Simulation summary

| Formula | Case | Method | Remark | Transition-state energy referenced to the vapour-phase reactant [eV] |
|---|---|---|---|---|
| conversion of adsorbed Ru(acac)3 into adsorbed Ru(acac)2 plus adsorbed acac on Ru(0001) covered beforehand with 5.7 CO per nm² | 1.59 nm² cell, acac: acetylacetonate | optB88-vdW//rev-vdW-DF2 | the same calculation in rev-vdW-DF2 missed its lab check on clean surfaces' barriers; the path may rise further; any barrier to entering the layer is left out; only an estimate, as no saddle converged | -2.03 |